First-principles data

hexagonal gallium(III) nitride, Ca(Ga)-Ca(Ga) pair, charge -1, spin 1/2, about Cs symmetry, nucleus: Ga with 4 N at 1.94 to 1.95 Å, 4.49 Å from the atom with the most spin, mean of 2 alike by HSE06 → ⁶⁹Ga quadrupole coupling constant -3.09 MHz, nuclear quadrupole coupling asymmetry η 0.65, spin density integrated over the atom's Voronoi cell 0.000 electrons
beta-Ga2O3 (C2/m), Ca on Ga's site next to a vacancy of O, charge 0, spin 1/2, on the O site with 3 Ga at a mean 1.91 Å and the Ga site with 6 O at a mean 2.00 Å, about C1 symmetry, nucleus: Ga with 3 O at 1.83 to 1.86 Å, with the most spin by r2SCAN on HSE06 geometries (remark: this charge is never the stable one) → ⁶⁹Ga quadrupole coupling constant 22.3 MHz, spin density integrated over the atom's Voronoi cell 0.460 electrons